First-principles data

Q: What does r²SCAN+U give for Rb2LiVF6 (Fm-3m, no. 225)?
A: The mean Bader basin volume (Rb) is 21.6 Å³, the mean Bader basin volume (Li) is 3.4 Å³, the mean Bader basin volume (V) is 7.7 Å³ and the mean Bader basin volume (F) is 14.0 Å³.

Q: What does r²SCAN give for CuBe2GaS4 (I-42m, no. 121)?
A: The mean Bader basin volume (Cu) is 13.3 Å³, the mean Bader basin volume (Be) is 2.1 Å³, the mean Bader basin volume (Ga) is 12.0 Å³ and the mean Bader basin volume (S) is 25.5 Å³.